r²SCAN+rVV10 gives non-crystalline Ge₀.₂Sb₀.₂₈Te₀.₀₅Se₀.₄₇ (remark: a learned potential made the glass) a gravimetric density of 5.117 g/cc, an elastic modulus of 22.7 GPa, a CN_avg of 2.74, a mean bond length of 2.600 Å and an energy of formation from the elements of -0.120 eV/atom. r²SCAN gives a-Fe₀.₅₁Ni₀.₃₄B₀.₁₅ (remark: a learned potential made the glass) a gravimetric density of 7.843 g/cc, a CN_avg of 12.2, a mean bond length of 2.465 Å and an energy of formation from the elements of 0.00611 eV/atom. a learned potential gives non-crystalline Si₀.₅₀₅Al₀.₄₀₅Ti₀.₀₉O₁.₇₉₈ a specific mass of 2.492 g/cc, an atomic density of 72.15 atoms/nm³ and an average cation coordination number of 4.177. r²SCAN+rVV10 gives non-crystalline As₀.₂Sb₀.₅Te₀.₁₈S₀.₁₂ (remark: a learned potential made the glass) a gravimetric density of 5.630 g/cc, an elastic modulus of 29.3 GPa, a CN_avg of 2.84, a mean bond length of 2.748 Å and an energy of formation from the elements of 0.0341 eV/atom. r²SCAN+rVV10 predicts that non-crystalline Si₀.₈₃Na₀.₁₇O₁.₇₄₅ (remark: a learned potential made the glass) has a gravimetric density of 2.314 g/cc, an elastic modulus of 62.1 GPa, an average cation coordination number of 4.20, a mean bond length of 1.799 Å and an energy of formation from the elements of -2.90 eV/atom. r²SCAN+rVV10 predicts that non-crystalline Ge₀.₄₃Sb₀.₀₇S₀.₅ (remark: a learned potential made the glass) has a gravimetric density of 3.772 g/cc, an elastic modulus of 30.5 GPa, a CN_avg of 2.92, a mean bond length of 2.385 Å and an energy of formation from the elements of -0.163 eV/atom. r²SCAN predicts that non-crystalline W₀.₅₅Si₀.₀₈B₀.₃₇ (remark: a learned potential made the glass) has a gravimetric density of 14.62 g/cc, a CN_avg of 11.0, a mean bond length of 2.571 Å and an energy of formation from the elements of 0.0434 eV/atom. r²SCAN gives a-Ti₀.₅₆W₀.₃₉B₀.₀₅ (remark: a learned potential made the glass) a gravimetric density of 10.14 g/cc, a CN_avg of 12.4, a mean bond length of 2.859 Å and an energy of formation from the elements of 0.153 eV/atom. r²SCAN gives a-Co₀.₃₉Fe₀.₃₅Nb₀.₁₂B₀.₁₄ (remark: a learned potential made the glass) a gravimetric density of 8.067 g/cc, a CN_avg of 12.2, a mean bond length of 2.531 Å and an energy of formation from the elements of 0.0304 eV/atom. r²SCAN+rVV10 gives non-crystalline SiAlBOxNy (Si:Al:B = 56:23:21, O:N = 60:40) (remark: a learned potential made the glass) a gravimetric density of 2.736 g/cc, an elastic modulus of 149 GPa, an average cation coordination number of 3.86, a mean bond length of 1.681 Å and an energy of formation from the elements of -2.11 eV/atom. r²SCAN+rVV10 gives non-crystalline Zn₀.₄₉Si₀.₃In₀.₁₁W₀.₁O₁.₅₅₅ (remark: a learned potential made the glass) a gravimetric density of 4.884 g/cc, an elastic modulus of 73.5 GPa, an average cation coordination number of 4.42, a mean bond length of 1.895 Å and an energy of formation from the elements of -2.19 eV/atom. r²SCAN predicts that a-Fe₀.₈₃P₀.₁₇ (remark: a learned potential made the glass) has a gravimetric density of 7.198 g/cc, a CN_avg of 12.4, a mean bond length of 2.573 Å and an energy of formation from the elements of -0.0738 eV/atom.